Calculated properties

| Crystal | Symmetry | Case | Theory | Remark | Local moment on the Ru atom (charge +3, in its PAW sphere) [μB] | Local moment on the Ru atom (charge +1, in its PAW sphere) [μB] | Local moment on the Ru atom (charge -3, in its PAW sphere) [μB] |
|---|---|---|---|---|---|---|---|
| Si<sub>2</sub>CN<sub>4</sub> | Aea2, #41 | Ru interstitial defect (Ru<sub>i</sub>) | r2SCAN | the spin is unsure; a lower state may be missing | 0.79 | 0.73 | 0.59 |